First-principles data

formula, space group, system, method, magnetization M [μB per atom]
Co2Ni2SiGe, No. 6, -, BLYP, 0.14
Co2PdNi3, No. 156, -, LDA, 0.92
Fe5Pt2Ni3, No. 123, "(001) biaxial strain, ε = +0.5%", PBEsol, 1.61
Ni2AlO4, Fd-3m, -, LDA, 0.43
Na2NiO2, No. 164, -, HSE06, 0.29
VSSe, No. 156, "(0001) biaxial strain, ε = +1.6%", LDA, 0.00
Cr4OS3I4, No. 25, -, LDA, 1.00
RuIr2Co, No. 12, "(001) biaxial strain, ε = -0.8%", BLYP, 0.29